| crystal | space group | functional | hole mass (harmonic mean over directions) [m_e] |
|---|---|---|---|
| CaTaVO₆ | Cm, monoclinic | MVS | 5.562 |